At the HSE06 with spin–orbit coupling level, electrons in HgBeTe2 (Cm) shows a Seebeck coefficient α for a doping density of 1e+18/cm³ at 900 K of -644 μV/K, a Seebeck coefficient α for a doping density of 1e+19/cm³ at 900 K of -448 μV/K, a Seebeck coefficient α for a doping density of 1e+20/cm³ at 900 K of -260 μV/K and a Seebeck coefficient α for a doping density of 1e+21/cm³ at 900 K of -103 μV/K.

At the HSE06 with spin–orbit coupling level, holes in potassium aluminium tetrafluoride (P4/mmm) (remark: The holes are so heavy that they may hop rather than move in bands, which the calculation assumes) shows a Seebeck coefficient α for a doping density of 1e+18/cm³ at 900 K of 915 μV/K, a Seebeck coefficient α for a doping density of 1e+19/cm³ at 900 K of 717 μV/K, a Seebeck coefficient α for a doping density of 1e+20/cm³ at 900 K of 518 μV/K and a Seebeck coefficient α for a doping density of 1e+21/cm³ at 900 K of 320 μV/K.